Computed values

| Crystal | System | Theory | Remark | Result |
|---|---|---|---|---|
| N_O point defect close to the interface of amorphous HfO2 on amorphous InGaZn4O7 | 4.0 Å into the amorphous InGaZn4O7 from interface 2, at a site bonded to 1 Ga + 2 Zn, Fermi level at the VBM of amorphous InGaZn4O7, against N2 molecules and O2 molecules | r2SCAN meta-GGA | one site in one model; not checked against measurements | formation energy of the +3 charge state 2.21 eV; formation energy of the +1 charge state 3.71 eV; formation energy of the 0 charge state 4.47 eV |
| B replacing Si at a Si dangling bond with two C and one N back bonds near the 4H-SiC(11-20)/nitrided SiO2 interface | 0.7 Å into the 4H-SiC from interface 2 | TASK | one site in one model; shallow levels aren't counted | stable charge state across the 4H-SiC band gap 0.00 e |
| reaction NbBr5(g) + e⁻ → NbBr4⁺(g) + Br⁻(g) + e⁻ | - | CCSD(T)//ωB97X-D3(BJ) | not checked against measurements | thermochemical reaction threshold ΔE(0 K) 6.31 eV |
| bare amorphous HfO2 | C atom (in C3H9Si; bonded to 3 H and Si; C-Si 1.90 Å) of reacted SiMe3Cl (split into C3H9Si (on O) and Cl (on Hf)), coverage 0.84 per nm² | PBEsol ΔSCF on r2SCAN+rVV10 geometries | its lab check passed, but had no case like this; one small patch, and a learned potential made the glass; other products may be lower | C 1s core-level binding energy (CLBE, from the surface's pre-adsorption vacuum level, aligned to one measured peak) 289.56 eV |
| (10-10) surface of GaN with one NH2 group bonded to each outermost gallium and one hydrogen atom to each outermost nitrogen | band of the bend of NH bonded to Ga and Hf (one mode per cell) at the reacting site after the step N-H* + HfCl4 → N-HfCl3* + HCl, in-plane cell area of 1.0 nm² | r2SCAN+rVV10 | the product may have lower forms | ν̃_harm 995 cm-1 |
| amorphous indium zinc oxide with an atomic In:Zn ratio of 2:1 | O atom (of a hydroxyl; neighbours In at 2.14 Å (which has 5 O), In at 2.24 Å (6 O); H at 0.992 Å; 0.99 Å from the defect) at two interstitial H from a split H2 (charge 0; as one H on metal and a hydroxyl; the metals nearest to either H are Zn at 1.6 Å, Zn at 1.7 Å, In at 2.6 Å, Zn at 2.6 Å and In at 2.6 Å) | r2SCAN meta-GGA | not checked against measurements; a learned potential made the glass; with the core hole its sign may differ | initial-state chemical shift of the O 1s binding energy from its mean in the defect-free film 0.57 eV; O 1s binding energy shift in the initial-state approximation, relative to the same atom without the defect 0.83 eV |
| In_Hf point defect close to the interface of amorphous HfO2 on amorphous InGaZnO4 | 7-coordinated site (all O) in amorphous HfO2, 5.7 Å away from interface 1 | HSE06 hybrid DFT | one site in one model; involves a charge at which the stack's own anions bond to each other; not converged with the cell's size; this method missed its lab check | Et − Ev (+1/-1), a-InGaZnO4 1.74 eV; separation between the amorphous InGaZnO4 conduction-band edge and the +1/-1 trap level, EC − Et 0.88 eV; Et − Ev (+1/-1), a-HfO2 1.33 eV; separation between the amorphous HfO2 conduction-band edge and the +1/-1 trap level, EC − Et 4.23 eV |
| clean monoclinic ZrO2(-111) | ordered monolayer of the phosphonic acid C11H25O4P (R-PO(OH)2 → RPO3H* + H*, R = 11-hydroxyundecyl, H* on a surface anion) | rev-vdW-DF2 | this kind of calculation missed its lab check; at one density or more, a proton has passed between the heads, so the equation gives their average form; at one density or more, protons moved, so the layer isn't quite the equation's product | surface coverage giving the lowest energy per molecule, out of 2.25 and 4.51 2.25 molecules/nm² |